N2H4 adsorption on TiN(111) carrying a complete O overlayer in the positions of the next N plane, molecular adsorption, coverage 1.08 nm⁻²; RPBE (remark: the slab relaxes otherwise than in r2SCAN+rVV10; an idealized termination); shortest bond from adsorbate N to surface Ti 2.19 Å